Formula; System; Theory; Remark; Result
an adlayer of SiH3 on Si-terminated C49-TiSi2(021) (axes a < c < b); 1.36 nm² cell; RPBE//rev-vdW-DF2; "not checked against measurements; at best metastable in rev-vdW-DF2"; average formation energy per adsorbate at a coverage of 7.4 nm⁻², relative to gas-phase SiH4 and H2 0.13 eV
atomic N adlayer on Si-terminated hexagonal MoSi2(10-11); supercell area of 1.07 nm²; rev-vdW-DF2; "not checked against measurements; lies above a mixture of thinner and denser layers in rev-vdW-DF2"; mean energy of formation per adsorbate from N2(g) at 3.7 per nm² -0.68 eV
layer of F adatoms on the Si-terminated (110) surface of Mo5Si3; supercell area of 1.01 nm²; RPBE//rev-vdW-DF2; not checked against measurements; "mean energy of formation per adsorbate from F2(g) at 1.0 per nm² -3.63 eV; mean energy of formation per adsorbate from F2(g) at 4.0 per nm² -3.56 eV; mean energy of formation per adsorbate from F2(g) at 6.0 per nm² -3.51 eV; mean energy of formation per adsorbate from F2(g) at 8.0 per nm² -3.44 eV; mean energy of formation per adsorbate from F2(g) at 9.9 per nm² -3.40 eV; mean energy of formation per adsorbate from F2(g) at 11.9 per nm² -3.34 eV"
CN adlayer on the Rh(211) surface; supercell area of 1.07 nm²; r2SCAN+rVV10//rev-vdW-DF2; the slab's lower magnetic state isn't used; "E_f/adsorbate (mean) at 0.9 per nm², gas references CH4, NH3 and H2 1.29 eV; E_f/adsorbate (mean) at 2.8 per nm², gas references CH4, NH3 and H2 1.33 eV; E_f/adsorbate (mean) at 3.7 per nm², gas references CH4, NH3 and H2 1.57 eV; E_f/adsorbate (mean) at 5.6 per nm², gas references CH4, NH3 and H2 1.93 eV; E_f/adsorbate (mean) at 7.5 per nm², gas references CH4, NH3 and H2 2.18 eV; E_f/adsorbate (mean) at 8.4 per nm², gas references CH4, NH3 and H2 2.31 eV"
adlayer of atomic F on Al-terminated γ-TiAl(110); supercell area of 1.37 nm²; r2SCAN+rVV10//rev-vdW-DF2; "not checked against measurements; the slab's lower magnetic state isn't used"; "mean energy of formation per adsorbate from F2(g) at 0.7 per nm² -4.32 eV; mean energy of formation per adsorbate from F2(g) at 11.0 per nm² -4.64 eV"
layer of C adatoms on the Si-terminated (111) surface of CoSi2; supercell area of 1.12 nm²; rev-vdW-DF2; "not checked against measurements; the surface itself rearranges; lies above a mixture of thinner and denser layers in rev-vdW-DF2"; "average formation energy per adsorbate at a coverage of 3.6 nm⁻², relative to gas-phase CH4 and H2 2.66 eV; average formation energy per adsorbate at a coverage of 5.4 nm⁻², relative to gas-phase CH4 and H2 2.66 eV; average formation energy per adsorbate at a coverage of 8.1 nm⁻², relative to gas-phase CH4 and H2 2.58 eV"
adlayer of atomic I on Si-terminated IrSi(011) (axes b < a < c); supercell area of 1.57 nm²; optB88-vdW//rev-vdW-DF2; not checked against measurements; mean energy of formation per adsorbate from I2(g) at 10.2 per nm² -0.96 eV
an adlayer of NH2 on Ru(10-11); 0.93 nm² cell; rev-vdW-DF2; -; "average formation energy per adsorbate at a coverage of 1.1 nm⁻², relative to gas-phase NH3 and H2 -1.01 eV; average formation energy per adsorbate at a coverage of 4.3 nm⁻², relative to gas-phase NH3 and H2 -0.98 eV; average formation energy per adsorbate at a coverage of 7.6 nm⁻², relative to gas-phase NH3 and H2 -0.82 eV; average formation energy per adsorbate at a coverage of 9.7 nm⁻², relative to gas-phase NH3 and H2 -0.75 eV; average formation energy per adsorbate at a coverage of 10.8 nm⁻², relative to gas-phase NH3 and H2 -0.62 eV; average formation energy per adsorbate at a coverage of 11.9 nm⁻², relative to gas-phase NH3 and H2 -0.45 eV"